Simulation summary

compound	symmetry	method	calculated smallest direct gap [eV]	experimental value
cadmium(II) selenide (CdSe)	R-3m	LDA	0.207	CdSe (P63mc): band gap = 1.74 eV (300 K)